Simulation summary

Calculations on Ba₃Co₂O₁₄Si₄ in C2, no. 5 with PBE+U yield a largest spin moment on one atom of 3.040 μB.